Computed values

r2SCAN+D3(BJ)-ATM predicts that rhombohedral TiBaO3 has an energy relative to the Amm2 structure of -0.45 meV/atom.